| Compound | Space group | System | Theory | Result | measured |
|---|---|---|---|---|---|
| chromium metaphosphate | P-6c2 | - | r2SCAN+U | D_calc 2.72 g/cm³; E_compound − E_competing phases 19 meV/atom | - |
| Y4SnN3 | P63/mmc | - | r2SCAN | D_calc 6.08 g/cm³; E_compound − E_competing phases 35 meV/atom; energy of cohesion 5.91 eV per atom; N(EF) 0.16 per eV per atom | - |
| CeNi4In | F-43m | - | r2SCAN | D_calc 9.34 g/cm³; E_compound − E_competing phases -2 meV/atom; energy of cohesion 4.51 eV per atom; N(EF) 1.10 per eV per atom | - |
| MgHg2ZnSe4 | I-4 | - | r2SCAN+rVV10 | D_calc 6.34 g/cm³; E_compound − E_competing phases 30 meV/atom; energy of cohesion 2.65 eV per atom | - |
| K4HfSe4 | P42/nmc | - | r2SCAN+rVV10 | D_calc 3.53 g/cm³; E_compound − E_competing phases 6 meV/atom; energy of cohesion 3.85 eV per atom | - |
| Zr4Zn2O | C2/m | - | r2SCAN | D_calc 6.92 g/cm³; E_compound − E_competing phases 26 meV/atom; energy of cohesion 5.09 eV per atom; N(EF) 0.87 per eV per atom | - |
| hafnium pentatelluride | Cmcm | - | vdW-DF3-opt2 | D_calc 6.84 g/cm³; E_compound − E_competing phases -1 meV/atom; N(EF) 0.08 per eV per atom | density = 6.858 g/cm³ (X-ray lattice constants) |
| PdAsS | P213 | - | r2SCAN+rVV10 | D_calc 6.67 g/cm³; E_compound − E_competing phases -61 meV/atom; energy of cohesion 3.96 eV per atom; N(EF) 0.48 per eV per atom | - |
| Y31TcAg32 | Im-3m | - | r2SCAN | D_calc 6.96 g/cm³; E_compound − E_competing phases 30 meV/atom; energy of cohesion 3.82 eV per atom; N(EF) 0.62 per eV per atom | - |
| ditantalum nitride | P-3m1 | - | r2SCAN | D_calc 15.58 g/cm³; energy of cohesion 7.81 eV per atom; N(EF) 0.374 per eV per atom | Ta2N (P63/mmc): cohesive energy = 7.98 eV per atom (atomization enthalpy at 298 K, thermochemical cycle); Ta2N (hexagonal, P63/mmc): density = 15600 kg/m³, or 15.6 g/cm³ |
| FePt3Be2 | P4/mmm | - | r2SCAN | D_calc 14.96 g/cm³; E_compound − E_competing phases -5 meV/atom; energy of cohesion 5.53 eV per atom; N(EF) 0.26 per eV per atom | - |
| CuCdVO4 | Cmcm | - | PBEsol | D_calc 5.61 g/cm³ | - |
| ScPt6Sb | P4/mmm | - | r2SCAN | D_calc 17.16 g/cm³; E_compound − E_competing phases 60 meV/atom; energy of cohesion 5.74 eV per atom; N(EF) 0.40 per eV per atom | - |
| Na15AgPt8H16F64 | C2 | - | r2SCAN | D_calc 4.51 g/cm³; E_compound − E_competing phases 0 meV/atom; energy of cohesion 3.60 eV per atom | - |
| Sr2AlO3Br | P21/c | - | r2SCAN | D_calc 4.01 g/cm³; E_compound − E_competing phases 46 meV/atom; energy of cohesion 5.46 eV per atom | - |
| TmFe2Al | P63/mmc | - | r2SCAN | D_calc 8.02 g/cm³; E_compound − E_competing phases 25 meV/atom; N(EF) 0.79 per eV per atom | - |
| Pb4ZnTiNb2O12 | Pma2 | no spin | r2SCAN | D_calc 8.07 g/cm³; energy of cohesion 5.41 eV per atom | - |
| magnesium diselenite | Pbcn | - | r2SCAN | D_calc 4.06 g/cm³; E_compound − E_competing phases -31 meV/atom; energy of cohesion 4.04 eV per atom | - |
| ScTiCN | R3m | - | r2SCAN | D_calc 4.57 g/cm³; E_compound − E_competing phases 140 meV/atom; energy of cohesion 6.71 eV per atom; N(EF) 0.09 per eV per atom | - |
| Rb4Ca3F10 | I4/mmm | - | r2SCAN | D_calc 3.46 g/cm³; E_compound − E_competing phases 3 meV/atom; energy of cohesion 4.67 eV per atom | - |
| ordered Mg0.5Hg0.5Te | I-42d | - | r2SCAN+rVV10 | D_calc 5.86 g/cm³; E_compound − E_competing phases 15 meV/atom; energy of cohesion 2.47 eV per atom | - |
| Ho2Rh3Ga | R-3m | - | r2SCAN | D_calc 11.21 g/cm³; E_compound − E_competing phases -19 meV/atom; N(EF) 0.42 per eV per atom | - |
| Y7Sn3C2 | I4/mmm | - | r2SCAN | D_calc 5.55 g/cm³; E_compound − E_competing phases -1 meV/atom; energy of cohesion 5.30 eV per atom; N(EF) 0.37 per eV per atom | - |
| Y3Ag4Zn4 | Immm | - | r2SCAN | D_calc 7.18 g/cm³; E_compound − E_competing phases 64 meV/atom; energy of cohesion 3.00 eV per atom; N(EF) 0.61 per eV per atom | - |